Si2CN4 (Aea2), silver dopant on a silicon site (Ag(Si))
functional: DFT (r2SCAN)
remark: this charge state isn't settled
Bader charge of the Ag atom in charge state -1: 0.95 e

YAl3N4 (Cm), silver dopant on an aluminum site (Ag(Al)), alloy with ordered site occupancy, 2a crystallographic site with 4 adjacent nitrogen atoms, 1.96 Å away on average
functional: DFT (r2SCAN)
Bader charge of the Ag atom in charge state +4: 0.47 e
Bader charge of the Ag atom in charge state +3: 0.35 e
Bader charge of the Ag atom in charge state 0: 0.47 e
Bader charge of the Ag atom in charge state -1: 0.42 e
Bader charge of the Ag atom in charge state -2: 0.26 e